| Compound | Space group | Functional | Result |
|---|---|---|---|
| Sn₃MnK₂O₈ | R3m | r2SCAN+U | total magnetic moment per atom 0.00 μB per atom |
| KCr2Te4 | P2/m | r2SCAN+rVV10 | volume 31.3 Å³ per atom |